{"compound": "In5Al3As8", "space_group": "Pm", "system": "neutral In vacancy (site 2 of 5), 32-atom cell", "method": "LDA", "remark": "doubtful: the moment doesn't fit the electron count, so bands are partly filled on this k-mesh", "computed E_LUMO − E_HOMO [eV]": 0.000, "computed largest gap near E_F [eV]": 0.216}
{"compound": "Al2Cu2Ag", "space_group": "P4/mbm, no. 127", "system": "Al_Ag[0] defect, 40-atom supercell, referenced to the pure elements", "method": "PBEsol", "formation energy [eV]": 0.36}
{"compound": "LaSb5O12", "space_group": "R-3m, no. 166", "system": "Sm_La defect, substitution level 1/4", "method": "PBEsol+SOC", "total magnetization of the cell [μB]": 4.959, "maximum local spin moment [μB]": 4.973, "largest magnitude of the atomic orbital moment μ_L [μB]": 1.815}
{"compound": "Zn2Ca2PbSrS6", "space_group": "Amm2, no. 38", "method": "HSE06", "remark": "doubtful: it includes the strain energy of another functional's geometry", "mixing energy relative to PbCaZnS3 and SrCaZnS3 in the Cmcm structure [meV/atom]": -0.571}